Calculated properties

| formula | symmetry | method | energy of formation [eV/atom] | measured |
|---|---|---|---|---|
| BaNa$_2$S$_4$Sn | I$\bar{4}$2m | r2SCAN+rVV10 | -1.4 | - |
| ordered Hg$_{0.5}$Cd$_{0.5}$I$_2$ | P$\bar{4}$m2 | vdW-DF-cx | -0.4 | - |
| AuI$_3$La$_4$O$_4$ | Amm2 | rev-vdW-DF2 | -2.7 | - |
| Ho2Sb5 | P21/m | r2SCAN+rVV10 | -0.8 | - |
| BeIr$_3$La$_2$ | R$\bar{3}$m | DFT-PBE | -0.6 | - |
| B$_4$SSc$_3$ | R$\bar{3}$m | DFT-r2SCAN | -1.1 | - |
| Be$_4$CaIr$_4$La | P4/mmm | r2SCAN+rVV10 | -0.6 | - |
| Li5VOF5 | C2/m | r2SCAN+U | -2.9 | - |
| CaF$_{27}$Lu$_6$Rb$_7$ | Immm | DFT-r2SCAN | -3.9 | - |
| PaNiSn | F-43m | DFT-r2SCAN | -0.5 | - |
| H$_4$HfMg | P4/mmm | rev-vdW-DF2 | -0.3 | - |
| ThBrCl | P3m1 | r2SCAN+rVV10 | -1.9 | - |
| SbC2H2I3 | P4/mmm | r2SCAN+rVV10 | 0.2 | - |
| CaCuH | Cmcm | DFT-r2SCAN | -0.2 | - |
| Li3InP2 | I-42d | DFT-r2SCAN | -0.7 | - |
| AlSbSrTe | P3m1 | DFT-r2SCAN | -0.9 | - |
| Cl$_3$La$_3$Ni | Pm$\bar{3}$m | r2SCAN+rVV10 | -1.7 | - |
| Mo$_3$S$_4$Zn | P1 | DFT-r2SCAN | -0.8 | - |
| CsScSe$_4$Sn | Pmma | r2SCAN+rVV10 | -1.3 | - |
| Li2NH | P21/m | r2SCAN+D3 | -0.6 | Li2NH (cubic): formation enthalpy = -221 kJ/mol (298 K) |
| IrLi$_4$PdPt$_2$ | P$\bar{6}$m2 | r2SCAN+rVV10 | -0.4 | - |
| Nd2TiO2Se3 | Cmcm | DFT-r2SCAN | -2.6 | - |
| LaIrP | I41md | DFT-r2SCAN | -1.3 | - |
| As$_4$BeGa$_4$Te | R3m | DFT-r2SCAN | -0.4 | - |